Calculated properties

Calculations on an O atom (neighbours In at 2.03 Å (which has 5 O), In at 2.15 Å (5 O), In at 2.28 Å (6 O)) in amorphous InGaZnO4 generated with a cooling rate of 270 K/ps (defect-free, quenched sample 8, 1 eV broadening, energy scale calibrated to ZnO's measured peak) with r2SCAN with half a core hole (remark: such values missed their lab check; a learned potential made the glass) yield an O K-edge XANES onset energy at σ = 0.25 Mb of 530.76 eV, a centre of gravity of the oxygen K-edge X-ray absorption spectrum over 528–548 eV of 538.28 eV, an O K-edge XAS peak position (1st of 3 peaks) of 533.1 eV, an energy position of oxygen K-edge XANES peak 2 of 3 of 537.6 eV and an O K-edge XAS peak energy E_peak (3rd of 3) of 545.6 eV.